{"compound": "Li4 Te8 Tm1 Y3", "space_group": "R-3m", "method": "r²SCAN+rVV10", "mean atomic volume [Å^3/atom]": 28.2}
{"compound": "SrPtCuIn5", "space_group": "Imm2", "method": "r2SCAN meta-GGA", "mean atomic volume [Å^3/atom]": 23.2}
{"compound": "Ca2 Cr1 O6 Sc1", "space_group": "P2₁/c", "method": "r²SCAN+U", "mean atomic volume [Å^3/atom]": 11.3}
{"compound": "Au5 Ba4 Pt2", "space_group": "P2/m", "method": "r2SCAN meta-GGA", "mean atomic volume [Å^3/atom]": 28.8}